cesium rubidium nickel chloride (CsRbNiCl₅) in Imm2 by WC (remark: doubtful: it includes the strain energy of another functional's geometry) -> formation energy referenced to the I4mm phases of Cs₂NiCl₅ and Rb₂NiCl₅ 2.734 meV per atom